- CrMn5O8 in P1, triclinic: r2SCAN maximum local spin moment 4.430 Bohr magnetons
- ZnNi4O5 in C2/m, monoclinic: r2SCAN maximum local spin moment 1.610 Bohr magnetons